formula & symmetry & functional & mean linear thermal expansion at 300 K by r2SCAN [10⁻⁶/K] & mean linear thermal expansion from 300 to 1000 K by r2SCAN [10⁻⁶/K] & mean Grüneisen parameter at 300 K by r2SCAN & thermal pressure coefficient at 300 K by r2SCAN [MPa/K] \\
\hline
Hf$_2$Rh$_5$PtB & Cm & r2SCAN, quasi-harmonic to first order & 8.3 & 8.8 & 2.14 & 5.69 \\